According to PBEsol on HSE06 geometries, a Zr$_{i}$ center in diamond cubic Si (net charge 0, S = 1 spin state, roughly trigonal (C_3v)) (remark: the ground state is unsure; not fully relaxed) has a spin population summed over all Si atoms of 1.64 electrons and a spin population summed over all Zr atoms of 0.36 electrons.